Simulation summary

[HSE06 ΔSCF on r2SCAN+rVV10 geometries] clean m-HfO₂(001), surface Hf atom (bonded to 6 O, and to O of the adsorbate; 1.1 Å below the adsorbate-free surface's top heavy atom) beside intact adsorbed Si(OEt)4, coverage 0.95 per nm² (remark: its lab check passed, but had no case like this; the surface is metastable, as it has a lower form; partly dissociated, with a bond stretched by over 18%; at best metastable, as a reacted form is lower; less sure for a transition metal in a compound): Hf 4f7/2 CLS relative to the substrate component = 0.36 eV